Q: What does rev-vdW-DF2//r2SCAN+rVV10 give for the reaction Fe* + SiCl4(g) → [1 Si in Fe's place, with 1 Cl adsorbed]* + FeCl3(g) at a top Fe atom (originally bonded to 5 O) on clean (011̄2) facet of α-Fe₂O₃ (1.35 nm² slab cell) (remark: not checked against measurements; a state may be metastable)?
A: The reaction energy of the conversion is -0.25 eV.

Q: What does DFT-r2SCAN give for an O atom (of a hydroxyl; neighbours Ga at 1.92 Å (which has 4 O), In at 2.15 Å (5 O); H at 0.973 Å; 0.97 Å from the defect) at interstitial H (charge +1; as a hydroxyl; nearest metals Ga at 2.6 Å, In at 2.8 Å, Ga at 2.9 Å, Zn at 3.0 Å and Zn at 3.4 Å) in low-density amorphous InGaZnO₄ (4.75 g/cm³) (remark: not checked against measurements; a learned potential made the glass; without the cell's charged background, about 0.2 eV higher per unit of positive charge; with the core hole its sign may differ)?
A: The initial-state O 1s binding-energy shift (relative to its element's mean in the defect-free film) is 1.26 eV and the initial-state O 1s binding-energy shift (relative to the same atom without the defect) is 1.73 eV.

Task: estimate the r2SCAN+rVV10 result for polar orthorhombic (Pca21) ZrO2 with Ge on 3.12% of the cation sites and uncompensated vacancies on 1.56% of the O sites (stress-free, one quasi-random Zr31GeO63 cell).
Answer: density 5.969 g/cm³ and effective polar phonon frequency 301 cm-1

Q: What does r2SCAN+rVV10 give for the band of the torsion of OH bonded to Si (mixed with the bend of OH bonded to Hf; one mode per cell) at the reacting site after the step Hf-O-H* + SiH3(NiPr2) → Hf-O-SiH3* + HNiPr2 (earlier: HfCl4 binds at O-H and loses Cl as HCl, then H2O replaces the grafted group's Cl with OH, releasing HCl (three times)) on hydroxylated α-cristobalite SiO₂(101) (single silanols, 4.9 OH/nm²) (1.6 nm² per periodic cell) (remark: not checked against measurements; the product may have lower forms)?
A: The infrared intensity (per cell, field normal to the surface) is 0.0 km/mol.